When an O vacancy with added 2 H near the interface of amorphous SiO2 on amorphous InGaZnO4 (model 2) (1.8 Å into the amorphous SiO2 from interface 2) is calculated with HSE06 (remark: one site in one model), the net spin polarization N↑ − N↓ in charge state +1 is 1 Bohr magnetons and the maximum Hirshfeld spin moment on a single atom (H), charge state +1 is 0.22 Bohr magnetons. When an O vacancy with added H near the interface of SiO2 on the polar faces of 4H-SiC (0.9 Å inside the amorphous SiO₂ layer from interface 1, which it forms with the Si face ((0001)) of 4H-SiC) is calculated with HSE06 (remark: one site in one model; the passivant doesn't stay bonded at the defect), the net spin polarization N↑ − N↓ in charge state +3 is 0.00 Bohr magnetons, the H–O bond length, the shortest bond of the H atom, in charge state +3 is 1.006 Å and the IAO partial charge on H (charge state +3) is 0.41 e. When a Si dangling bond (backed by three Si, a centre of the Pb family) with added F near the interface of SiO2 on Si(001) (model 3) (0.9 Å into the Si from interface 1) is calculated with HSE06 (remark: one site in one model), the net spin polarization N↑ − N↓ in charge state 0 is 0.00 Bohr magnetons, the F–Si bond length, the shortest bond of the F atom, in charge state 0 is 1.612 Å and the IAO partial charge on F (charge state 0) is -0.54 e. We ran HSE06 on O₂_Te defect in free-standing single-layer 2H-MoTe₂ (remark: the spin is unsure; may be a broken-symmetry spin state; such sites, shapes and spins missed their lab check) and found that its μ_spin, net, at charge -2 is 2 Bohr magnetons. When substitutional Cl at the S site in a freestanding 2H-MoS₂ monolayer under a tensile biaxial strain of 2% is calculated with HSE06 (remark: such sites, shapes and spins missed their lab check), the μ_spin, net, at charge -1 is 2 Bohr magnetons, the shortest Cl–Mo bond length, charge state -1 is 2.56 Å and the Cl Bader charge, charge state -1 is -0.57 e. We ran HSE06 on an O vacancy near the interface of SiO2 on GaN(1-100) (0.7 Å into the amorphous SiO2 from interface 2, at a site bonded to 1 Ga + 1 Si) (remark: one site in one model) and found that its net spin polarization N↑ − N↓ in charge state +2 is 0.00 Bohr magnetons and its shortest interatomic distance across the vacant site, Si-Ga, for charge state q = +2 is 4.34 Å. When interstitial H atom in the vicinity of the a-Al₂O₃/a-InGaZnO₄ interface (2.1 Å from interface 1 in a-InGaZnO₄, bonded to 1 O for q = +1 and to 1 Zn for q = -1) is calculated with HSE06 (remark: one site in one model), the net spin polarization N↑ − N↓ in charge state -1 is 0.00 Bohr magnetons, the H–Zn bond length, the shortest bond of the H atom, in charge state -1 is 1.661 Å and the IAO partial charge on H (charge state -1) is -0.38 e.